Computed values

* α-cristobalite SiO2(101) with 4.9 single silanols per nm², band of the Si-O stretch of OH bonded to Si (mixed with the motion of the slab's own bonds; the higher in wavenumber of 2 such; 2 modes per cell) at the reacting site after the step O-H* + SiMe2(NMe2)2 → O-SiMe(NMe2)2* + CH4, 1.6 nm² cell: r2SCAN+rVV10 (remark: not checked against measurements; the product may have lower forms) infrared intensity (per cell, field normal to the surface) 92 km/mol